Task: estimate the PBEsol result for cubic ordered Cs0.5Rb0.5CaH3 in #225.
Answer: relative permittivity εr (electronic contribution, averaged over directions) 3.493, long-wavelength index of refraction (isotropic average) 1.869 and linear birefringence (e-ray index minus o-ray index) 0.000

Task: estimate the PBEsol result for orthorhombic ordered Cs0.5Rb0.5AuO in #71.
Answer: relative permittivity εr (electronic contribution, averaged over directions) 4.073 and long-wavelength index of refraction (isotropic average) 2.018

Q: What does PBEsol give for K2SBr5Cl in I4mm?
A: The relative permittivity εr (electronic contribution, averaged over directions) is 5.097 and the long-wavelength index of refraction (isotropic average) is 2.258.

Task: estimate the PBEsol result for rhombohedral ordered Cs0.5K0.5O4Br0.5Cl0.5 in #160.
Answer: relative permittivity εr (electronic contribution, averaged over directions) 2.379, long-wavelength index of refraction (isotropic average) 1.542 and linear birefringence (e-ray index minus o-ray index) -0.010

Task: estimate the PBEsol result for Cs4BeAs2 in R-3m (remark: doubtful).
Answer: relative permittivity εr (electronic contribution, averaged over directions) 5.252 and long-wavelength index of refraction (isotropic average) 2.292

Task: estimate the EV93 result for orthorhombic ordered BeIn2Si0.5Ge0.5N4 in #38.
Answer: relative permittivity εr (electronic contribution, averaged over directions) 6.164 and long-wavelength index of refraction (isotropic average) 2.483

Q: What does r2SCAN give for triclinic RbS2Se in #1 (remark: doubtful: it relaxed to a cell whose proportions differ from the given one's by over 8%)?
A: The relative permittivity εr (electronic contribution, averaged over directions) is 5.305 and the long-wavelength index of refraction (isotropic average) is 2.303.

Task: estimate the PBEsol result for zinc-blende CdS in F-43m (remark: doubtful).
Answer: relative permittivity εr (electronic contribution, averaged over directions) 6.525 and long-wavelength index of refraction (isotropic average) 2.554
As measured, CdS (F-43m) has an electronic permittivity of 5.27 (zincblende) and a refractive index of 2.5 (hawleyite, at 589 nm).

Task: estimate the PBEsol result for monoclinic CdCsNaO2 in #15.
Answer: relative permittivity εr (electronic contribution, averaged over directions) 4.072 and long-wavelength index of refraction (isotropic average) 2.018

Q: What does PBEsol give for rock-salt SeSr?
A: The relative permittivity εr (electronic contribution, averaged over directions) is 5.413, the long-wavelength index of refraction (isotropic average) is 2.326 and the linear birefringence (e-ray index minus o-ray index) is 0.000.
Measurements on SeSr (Fm-3m) find an electronic permittivity of 4.9 (rock-salt) and a refractive index of 2.22 (at 589 nm).

Q: What does PBEsol give for ZnCdSn2O6 in R3 (remark: doubtful)?
A: The relative permittivity εr (electronic contribution, averaged over directions) is 5.120 and the long-wavelength index of refraction (isotropic average) is 2.263.

Q: What does PBEsol give for monoclinic ordered Sr0.5Ca0.5TaNO2 in #6?
A: The relative permittivity εr (electronic contribution, averaged over directions) is 6.643 and the long-wavelength index of refraction (isotropic average) is 2.578.